rhombohedral AcCsSSe [#160] / sX-LDA (remark: doubtful) / hole mass (harmonic mean over directions) 0.913 m_e
BaCa2MgSn2O8 [P-3] / optPBE-vdW (remark: doubtful) / hole mass (harmonic mean over directions) 2.194 m_e
BaSrAl2Nb2O10 [C2] / DFT (r2SCAN) / hole mass (harmonic mean over directions) 2.201 m_e / energy of mixing from SrAlNbO5 and BaAlNbO5 in the C2/c structure -0.770 meV/atom
orthorhombic InSbTe3 [#62], free-standing 2D crystal, number of layers: 2 / r2SCAN+D3(BJ) / hole mass (harmonic mean over directions) 0.368 m_e
orthorhombic AgCs4CuNb2S8 [#22] / DFT-PBEsol / hole mass (harmonic mean over directions) 2.136 m_e / energy of mixing from Cs2AgNbS4 and Cs2CuNbS4 in the Fddd structure 5.250 meV/atom
K2TiBr4I2 [C2/m] / rev-vdW-DF2 (remark: doubtful) / hole mass (harmonic mean over directions) 1.584 m_e
orthorhombic BCuSSe [#24] / DFT-PBEsol / hole mass (harmonic mean over directions) 0.606 m_e / shear modulus (Hill average) 57.99 GPa / Young's modulus (Hill average) 148.7 GPa / Poisson's ratio (Hill average) 0.282 / longitudinal speed of sound in a polycrystal 6.112 km/s / transverse speed of sound in a polycrystal 3.369 km/s
monoclinic AlGa2P2Sb [#8] / SCAN (remark: doubtful) / hole mass (harmonic mean over directions) 0.196 m_e
tetragonal AsNaO4Zn [#82] / mBEEF (remark: doubtful) / hole mass (harmonic mean over directions) 3.156 m_e
rhombohedral BrIK2O6 [#160] / DFT-PBEsol / hole mass (harmonic mean over directions) 0.895 m_e / shear modulus (Hill average) 15.06 GPa / Young's modulus (Hill average) 36.90 GPa / elastic constant C11 50.06 GPa / elastic constant C12 15.57 GPa / elastic constant C13 13.54 GPa
tetragonal Ga2GeMgN4 [#121] / vdW-DF-cx / hole mass (harmonic mean over directions) 0.514 m_e
orthorhombic Br2CaClNa [#63] / WC / hole mass (harmonic mean over directions) 1.359 m_e
NaRhSe2 [R-3m] / SCAN / hole mass (harmonic mean over directions) 1.673 m_e
K2LaO6At [Fm-3m] / LAK (remark: doubtful) / hole mass (harmonic mean over directions) 2.255 m_e
monoclinic AlCaFGeO4 [#15] / hybrid DFT (HSE06) / hole mass (harmonic mean over directions) 2.390 m_e / shear modulus (Hill average) 67.83 GPa / Young's modulus (Hill average) 171.5 GPa / Poisson's ratio (Hill average) 0.264 / longitudinal speed of sound in a polycrystal 7.248 km/s / transverse speed of sound in a polycrystal 4.103 km/s
monoclinic AcLaS4 [#8] / SCAN / hole mass (harmonic mean over directions) 0.716 m_e
monoclinic Pb6S2SeTe3 [#8] / DFT (r2SCAN) (remark: doubtful) / hole mass (harmonic mean over directions) 0.149 m_e
rhombohedral HgS3Zn2 [#160] / DFT (LDA) / hole mass (harmonic mean over directions) 0.247 m_e
monoclinic Ba3NiO6Zn2 [#5] / HISS / hole mass (harmonic mean over directions) 1.819 m_e / shear modulus (Hill average) 39.04 GPa / Young's modulus (Hill average) 103.3 GPa / highest zone-centre vibration of the computed cell 662.8 cm⁻¹ / largest spin moment on one atom 1.689 μB / Poisson's ratio (Hill average) 0.323
cubic AlCrHfRu [#216] / mBEEF / hole mass (harmonic mean over directions) 0.189 m_e / largest spin moment on one atom 3.186 μB
rhombohedral CdO14Pb3Ta4 [#166] / DFT-PBEsol / hole mass (harmonic mean over directions) 1.584 m_e / energy of mixing from Pb2Ta2O7 and Cd2Ta2O7 in the Fd-3m structure -28.77 meV/atom
orthorhombic AlAs4GaSc2 [#38] / DFT (LDA) / hole mass (harmonic mean over directions) 0.796 m_e / highest zone-centre vibration of the computed cell 333.6 cm⁻¹
orthorhombic InScTe3 [#36], free-standing 2D crystal, number of layers: 2 / rVV10 / hole mass (harmonic mean over directions) 0.216 m_e
orthorhombic Ga2S3 [#36] / r2SCAN+D3(BJ) / hole mass (harmonic mean over directions) 0.810 m_e
trigonal AgS2Y [#156] / vdW-DF3-opt1 / hole mass (harmonic mean over directions) 0.558 m_e
rhombohedral HSe2V [#160] / r2SCAN+D3(BJ) / hole mass (harmonic mean over directions) 2.036 m_e
orthorhombic Al5AsPSb3 [#44] / SG4 / hole mass (harmonic mean over directions) 0.210 m_e
rhombohedral LiSe2V [#160] / DFT (LDA) / hole mass (harmonic mean over directions) 1.274 m_e
orthorhombic S4Sc2Sr [#63] / DFT-PBEsol / hole mass (harmonic mean over directions) 0.572 m_e
monoclinic In2N4ScY [#11] / r2SCAN+SOC (remark: doubtful) / hole mass (harmonic mean over directions) 0.534 m_e
monoclinic BaBr2H [#6] / vdW-DF2 (remark: doubtful) / hole mass (harmonic mean over directions) 2.874 m_e
monoclinic Mo2SSe5W [#8], free-standing 2D crystal, 1 ML / r2SCAN+D3(BJ) / hole mass (harmonic mean over directions) 0.538 m_e